Simulation summary

Dy3Pd2Ga9 (Immm) by r²SCAN (remark: metallic, and in good metals electrons carry most of the heat) -> bulk over shear modulus 1.95, longitudinal sound speed 4.33 km/s, transverse sound speed 2.39 km/s, mean sound speed 2.66 km/s, Debye temperature 304 K, minimum lattice thermal conductivity 0.74 W/(m K)
ScZnGe (Pnma) by r²SCAN -> mean interband ε2 from 800 to 2500 nm 26
Ba4PdZn3 (Pmm2, orthorhombic) by r²SCAN -> states at the Fermi level per eV per atom of its element (Ba 5d) 1.09, states at the Fermi level per eV per atom of its element (Pd 4d) 0.11, states at the Fermi level per eV per atom of its element (Zn 3d) 0.005
Li3Pd2Sn (Fddd, orthorhombic) by r²SCAN -> absorption of a small sphere in water (400 to 700 nm) 28 μm²/μm³, absorption of a small sphere in water (700 to 1350 nm) 6.9 μm²/μm³